Simulation summary

Q: What does r2SCAN give for HfZrAs (Pnma)?
A: The ω$_{p}$ is 2.91 eV, the rms band velocity at the Fermi level is 3.05 ×10⁵ m/s, the ρ$_{0λ}$ product is 19.0 ×10⁻¹⁶ Ω m², the minimum plasma frequency is 2.28 eV, the largest intraband plasma frequency is 3.59 eV and the figure of merit ρλ along the optimal transport axis is 12.6 ×10⁻¹⁶ Ω m².

Task: estimate the r2SCAN result for CoAl3 (P42/mnm).
Answer: ω$_{p}$ 2.49 eV, rms band velocity at the Fermi level 4.25 ×10⁵ m/s, ρ$_{0λ}$ product 35.3 ×10⁻¹⁶ Ω m², minimum plasma frequency 2.31 eV, largest intraband plasma frequency 2.57 eV and figure of merit ρλ along the optimal transport axis 33.4 ×10⁻¹⁶ Ω m²

Q: What does r2SCAN give for Ca$_{3}$Mg$_{3}$Sr (Cmmm, no. 65)?
A: The ω$_{p}$ is 3.87 eV, the rms band velocity at the Fermi level is 5.21 ×10⁵ m/s, the ρ$_{0λ}$ product is 18.1 ×10⁻¹⁶ Ω m², the minimum plasma frequency is 3.75 eV, the largest intraband plasma frequency is 3.93 eV and the figure of merit ρλ along the optimal transport axis is 16.7 ×10⁻¹⁶ Ω m².

Task: estimate the r2SCAN result for Mn$_{2}$NZn (Cmcm, no. 63).
Answer: ω$_{p}$ 2.99 eV, rms band velocity at the Fermi level 4.38 ×10⁵ m/s, ρ$_{0λ}$ product 25.7 ×10⁻¹⁶ Ω m², minimum plasma frequency 1.93 eV, largest intraband plasma frequency 4.01 eV and figure of merit ρλ along the optimal transport axis 14.0 ×10⁻¹⁶ Ω m²

Task: estimate the r2SCAN result for Be$_{8}$Mo$_{3}$Ru (P3m1, no. 156).
Answer: ω$_{p}$ 3.74 eV, rms band velocity at the Fermi level 4.23 ×10⁵ m/s, ρ$_{0λ}$ product 15.9 ×10⁻¹⁶ Ω m², minimum plasma frequency 3.64 eV, largest intraband plasma frequency 3.93 eV and figure of merit ρλ along the optimal transport axis 14.8 ×10⁻¹⁶ Ω m²

Task: estimate the r2SCAN result for CuHfNi$_{2}$ (I4/mmm, no. 139).
Answer: ω$_{p}$ 4.62 eV, rms band velocity at the Fermi level 5.25 ×10⁵ m/s, ρ$_{0λ}$ product 12.9 ×10⁻¹⁶ Ω m², minimum plasma frequency 4.43 eV, largest intraband plasma frequency 4.98 eV and figure of merit ρλ along the optimal transport axis 10.9 ×10⁻¹⁶ Ω m²

Q: What does r2SCAN give for ordered Nb$_{3}$In$_{0.5}$Al$_{0.5}$ (Pm-3, no. 200)?
A: The ω$_{p}$ is 4.00 eV, the rms band velocity at the Fermi level is 2.87 ×10⁵ m/s and the ρ$_{0λ}$ product is 9.65 ×10⁻¹⁶ Ω m².

Task: estimate the r2SCAN result for CaGaGe$_{2}$Pd (I4mm, no. 107).
Answer: ω$_{p}$ 4.63 eV, rms band velocity at the Fermi level 7.84 ×10⁵ m/s, ρ$_{0λ}$ product 18.9 ×10⁻¹⁶ Ω m², minimum plasma frequency 4.34 eV, largest intraband plasma frequency 5.14 eV and figure of merit ρλ along the optimal transport axis 15.4 ×10⁻¹⁶ Ω m²

Task: estimate the r2SCAN result for CuLa$_{2}$MnSe$_{5}$ (Cmc2$_{1}$, no. 36).
Answer: ω$_{p}$ 1.20 eV, rms band velocity at the Fermi level 1.61 ×10⁵ m/s, ρ$_{0λ}$ product 59.0 ×10⁻¹⁶ Ω m², minimum plasma frequency 0.77 eV, largest intraband plasma frequency 1.48 eV and figure of merit ρλ along the optimal transport axis 41.8 ×10⁻¹⁶ Ω m²

Q: What does r2SCAN give for F$_{9}$GaLi$_{2}$Rb$_{3}$ (P-3m1, no. 164)?
A: The ω$_{p}$ is 0.76 eV, the rms band velocity at the Fermi level is 1.09 ×10⁵ m/s, the ρ$_{0λ}$ product is 108 ×10⁻¹⁶ Ω m², the minimum plasma frequency is 0.03 eV, the largest intraband plasma frequency is 0.93 eV and the figure of merit ρλ along the optimal transport axis is 72.4 ×10⁻¹⁶ Ω m².

Task: estimate the r2SCAN result for GaMg$_{4}$Sr$_{5}$ (P4/mmm, no. 123).
Answer: ω$_{p}$ 3.83 eV, rms band velocity at the Fermi level 5.04 ×10⁵ m/s, ρ$_{0λ}$ product 18.6 ×10⁻¹⁶ Ω m², minimum plasma frequency 3.30 eV, largest intraband plasma frequency 4.08 eV and figure of merit ρλ along the optimal transport axis 16.5 ×10⁻¹⁶ Ω m²

Q: What does r2SCAN give for Pt7InAs2 (I4/mmm)?
A: The ω$_{p}$ is 4.83 eV, the rms band velocity at the Fermi level is 7.46 ×10⁵ m/s, the ρ$_{0λ}$ product is 16.7 ×10⁻¹⁶ Ω m², the minimum plasma frequency is 4.69 eV, the largest intraband plasma frequency is 5.11 eV and the figure of merit ρλ along the optimal transport axis is 15.0 ×10⁻¹⁶ Ω m².